Q: What does HISS give for amorphous indium gallium zinc oxide (In:Ga:Zn = 4:2:3 in atomic ratio) with interstitial oxygen (peroxo species when q = 0, r(O–In) = 2.11, 2.29 Å and, for the partner atom, r(O′–In) = 2.17, 2.21 Å) (remark: a learned potential made the glass; not checked against measurements, and a related check on crystals missed; a single hole may be bound too weakly; one site in one model)?
A: The effective U of the defect is -0.44 eV.

Task: estimate the DFT-HSE06 result for an O2 molecule at an interstitial site in amorphous InGaZnO with an In:Ga:Zn ratio of 5:1:3 (at a site beside a void where it rests at charge 0 as a triplet O2 molecule, with O bonded to Zn at 2.40 Å, In at 2.62 Å, and O bonded to no metal) (remark: a learned potential made the glass; not checked against measurements, and a related check on crystals missed; one site in one model).
Answer: effective U of the defect 0.09 eV

Task: estimate the DFT-HSE06 result for a Si dangling bond (backed by three Si, a centre of the Pb family) near the interface of SiO2/Si(001) interface (located in Si, interface 1 at a distance of 1.0 Å) (remark: one site in one model; this method failed its lab check).
Answer: spacing of the (q/q−1) and (q+1/q) charge transition levels, U_eff = ε(q/q−1) − ε(q+1/q), at q = 0 1.08 eV

Q: What does DFT-r2SCAN give for N on O's site in amorphous InGaZnO4 (mean over sites) (remark: a learned potential made the glass; not checked against measurements, and a related check on crystals missed; a single hole may be bound too weakly)?
A: The effective U of the defect is 0.43 eV.

Q: What does TASK give for an O vacancy near the interface of SiO2 on 4H-SiC(1-100) (4.6 Å into the amorphous SiO2 from interface 2, at a site bonded to 2 Si) (remark: one site in one model; the same calculation in HSE06 missed its lab check)?
A: The spacing of the (q/q−1) and (q+1/q) charge transition levels, U_eff = ε(q/q−1) − ε(q+1/q), at q = 0 is 1.48 eV and the spacing of the (q/q−1) and (q+1/q) charge transition levels, U_eff = ε(q/q−1) − ε(q+1/q), at q = -1 is 0.45 eV.

Q: What does DFT-r2SCAN give for amorphous indium gallium zinc oxide (In:Ga:Zn = 1:4:1 in atomic ratio) with interstitial oxygen (site giving a peroxo group in the 0 state, bound through one O to two In at 2.19 and 2.19 Å and through the other to Ga at 1.87 Å and In at 2.27 Å) (remark: a learned potential made the glass; not checked against measurements, and a related check on crystals missed; a single hole may be bound too weakly; one site in one model; includes a lasting rearrangement of the glass; a lower form of another sort isn't counted)?
A: The effective U of the defect is -0.56 eV.

Q: What does DD-PBE0 give for an interstitial O2 molecule in amorphous In-Ga-Zn oxide (In:Ga:Zn = 2:3:1) (at a site beside a void where it rests at charge 0 as a triplet O2 molecule, with O bonded to no metal, and O bonded to no metal) (remark: a learned potential made the glass; not checked against measurements, and a related check on crystals missed; one site in one model; includes a lasting rearrangement of the glass)?
A: The effective U of the defect is -0.03 eV.

Q: What does DD-PBE0 give for oxygen interstitial (O_i) in amorphous In-Zn oxide with In:Zn = 1:2 (at a site where it rests at charge 0 as a peroxide ion, with O bonded to Zn at 2.00 Å, Zn at 2.07 Å, In at 2.24 Å, and O bonded to In at 2.19 Å, In at 2.51 Å) (remark: a learned potential made the glass; not checked against measurements, and a related check on crystals missed; a single hole may be bound too weakly; one site in one model; a lower form of another sort isn't counted)?
A: The effective U of the defect is -1.48 eV.

Q: What does DD-PBE0 give for N_O in amorphous In-Ga-Zn-O (In:Ga:Zn = 1:1:2) (on the oxygen site formerly bound to indium at 2.04 and 2.17 Å and to zinc at 2.07 and 2.10 Å) (remark: a learned potential made the glass; not checked against measurements, and a related check on crystals missed; a single hole may be bound too weakly; one site in one model)?
A: The effective U of the defect is -0.36 eV.

Task: estimate the HSE06 (relaxed in HSE06) result for the N-for-O substitution in amorphous In-Ga oxide with 1 In to every 1 Ga (O site with initial bond lengths O–Ga = 1.89, 1.92, 2.20 Å and O–In = 2.16 Å) (remark: a learned potential made the glass; not checked against measurements, and a related check on crystals missed; one site in one model; includes a lasting rearrangement of the glass).
Answer: effective U of the defect -0.36 eV

Task: estimate the DFT-HSE06 result for a Si dangling bond (backed by two Si and one Ge, a model of the Pb1 centre) near the interface of SiO2 on Si0.75Ge0.25(001) pseudomorphic to Si (located in Si0.75Ge0.25, interface 1 at a distance of 1.0 Å) (remark: one site in one model; this method failed its lab check on Si and SiC).
Answer: spacing of the (q/q−1) and (q+1/q) charge transition levels, U_eff = ε(q/q−1) − ε(q+1/q), at q = 0 0.91 eV

Q: What does DFT-r2SCAN give for an O-O dimer formed by self-trapped holes (peroxide, defect charge +2) in an amorphous oxide with cation ratio In:Ga:Zn = 1:2:1 (located within a few Å of an O atom contributing to the VBM, whose bonds were originally 1.78 Å to Ga, 1.96 Å to Zn and 2.02 Å to In) (remark: a learned potential made the glass; not checked against measurements, and a related check on crystals missed; a single hole may be bound too weakly; one site in one model; includes a lasting rearrangement of the glass)?
A: The effective U of the defect is -0.35 eV.